{"compound": "W6PtCo", "space_group": "Pm-3", "method": "revPBE", "net moment [μB/atom]": 0.2}
{"compound": "copper iron diselenide", "space_group": "P-42m", "system": "-3% (001) biaxial strain", "method": "PBEsol", "net moment [μB/atom]": 0.0}